r2SCAN+rVV10 gives Mg₄ZnO₅ (C2/m) a mass per unit volume of 4.33 g/cm^3, an energy relative to competing phases of 14 meV/atom and a cohesive energy (E_coh) of 5.06 eV per atom. r2SCAN+rVV10 gives CuPt-ordered GaAlAs₂ a heat of formation of -0.52 eV per atom. DFT (r2SCAN) predicts that Rb₂BaSiO₄ (P2₁3) has a calculated band gap E_g of 4.64 eV. DFT (r2SCAN) gives RhCuAl2 (Cmme) a heat of formation of -0.75 eV per atom. DFT (r2SCAN) gives Ti₂Fe₃Sb₂ (R3m) a shear elastic modulus of 87 GPa and a Young's modulus E of 196 GPa. r2SCAN+rVV10 gives InMoO₂ (P2₁/m) an atomic volume of 13.9 A^3/atom. DFT (PBEsol) gives a V₂ZnN(150) slab (Cmcm) an E_vac − E_F of 4.00 eV. DFT (r2SCAN) predicts that Rh7PdZn6Te (Pmm2) has a shear elastic modulus of 74 GPa and a Young's modulus E of 196 GPa. DFT (LDA) predicts that a Sr₄PtBO₃N(001) slab (P4/nmm) has an E_vac − E_F of 1.65 eV. DFT (r2SCAN) predicts that the (011) surface of RbGa3O5 (Pna21) has a surface energy γ of 0.85 J/m^2. r2SCAN+rVV10 gives an In₂AlSb₃(100) slab (I4̄m2) a surface energy γ of 0.61 J/m^2. DFT (PBEsol) gives Ti₃CuC₂ MAX phase a calculated band gap E_g of 0.00 eV. hybrid DFT (HSE06) predicts that NaAc₂SbO₆ (P2₁/c) has a calculated minimum direct energy gap of 5.60 eV and a calculated SOC-corrected band gap of 5.29 eV. r2SCAN+rVV10 gives Li₄BeAl₆SiO₈N₄ (Pmn2₁) a shear elastic modulus of 79 GPa and a Young's modulus E of 199 GPa. r2SCAN+rVV10 gives LaRu₂Si (I4₁/amd) a magnetic moment of 0.00 μ_B/atom. DFT (r2SCAN) gives Mn₂ThU₇N₁₆ (P4mm) an atomic volume of 12.3 A^3/atom. hybrid DFT (HSE06) gives AgSc(SeO₄)₂ (C2/m) a calculated band gap E_g of 3.93 eV. hybrid DFT (HSE06) gives Zn₈(NH₂)₃(OH)₂F₁₁ (P1) a calculated band gap E_g of 4.88 eV. DFT (r2SCAN) predicts that Ba₄CaH₄(CN₂)₃ (P4/mbm) has a calculated band gap E_g of 2.51 eV. hybrid DFT (HSE06) gives Ag2SnBr4 (I4/mmm) (remark: or more) a largest principal hole effective mass (HSE06) of 50 m_e. DFT (r2SCAN) predicts that Ni₂Ir (Cmcm) has a shear elastic modulus of 94 GPa and a Young's modulus E of 250 GPa. RPA, on RPBE's structures gives an IrAuSn₂(101̄0) slab (P3̄m1) (sites: 2) a CO adsorption energy E_ads calculated within the random-phase approximation (RPA) of -0.94 eV. DFT (r2SCAN) predicts that Sc₃V₁₁C₁₂ (R3̄) has a shear elastic modulus of 168 GPa and a Young's modulus E of 400 GPa. r2SCAN+D4 gives GeF2 (Pnma) a K_0 of 18 GPa.